Computed values

amorphous indium gallium oxide with an atomic In:Ga ratio of 3:1, O atom (bonded to 3 In and 1 Ga; 3.52 Å from the defect) at an O vacancy (charge 0; the missing O was bonded to 1 In and 2 Ga; nearest metals Ga at 2.0 Å, In at 2.0 Å, Ga at 2.7 Å, Ga at 3.2 Å and In at 3.5 Å) by r²SCAN (remark: not checked against measurements; a learned potential made the glass; with the core hole its sign may differ) => initial-state chemical shift of the O 1s binding energy from its mean in the defect-free film 0.26 eV, initial-state O 1s core-level binding energy shift relative to the same atom in the defect-free structure 0.01 eV
c-BP, lanthanum substituting for boron, neutral, La relaxed off the site by HSE06 (partly with r2SCAN force constants) + T-matrix and Boltzmann transport (remark: the same calculation in r2SCAN missed its lab check; from a small supercell, whose images affect the defect strongly; rough, as an atom is too loosely held to be harmonic; the force constants are rough) => lattice heat conductivity for 1 × 10¹⁷ defects per cubic centimetre at 300 K 529 W/mK, κ_lat(300 K) at a defect concentration of 1×10¹⁸ cm⁻³ 488 W/mK, κ_L at 300 K with 1 × 10¹⁹ defects/cm³ 320 W/mK, κ_L at 300 K with 1 × 10²⁰ defects/cm³ 99.0 W/mK
t-Hf0.5Zr0.5O2 (space group P42/nmc) co-doped with 12.5% La and 6.25% Ce on cation sites plus 3.12% compensating V_O per O site, stress-free, one quasi-random Hf13Zr13La4Ce2O62 cell by r²SCAN (remark: not checked against measurements; the tetragonal cell is distorted, and is tetragonal only on average) => min(a_pc, b_pc, c_pc) 5.190 Å, intermediate pseudocubic lattice parameter 5.194 Å, longest pseudocubic lattice constant 5.235 Å
dissociation of adsorbed CO into C and O adatoms on the Al-terminated Al3Ti(110) surface by harmonic transition-state theory on optB88-vdW//rev-vdW-DF2 (remark: the same calculation in rev-vdW-DF2 missed its lab check on barriers) => lg(k_fwd/s⁻¹) at 200 °C 6.1, lg(k_fwd/s⁻¹) at 300 °C 7.1, lg(k_fwd/s⁻¹) at 400 °C 7.8, log10 of the reverse reaction rate per site in s⁻¹ at unit coverages and 300 °C -4.1, base-10 logarithm of the reactive sticking coefficient at 300 °C 0.0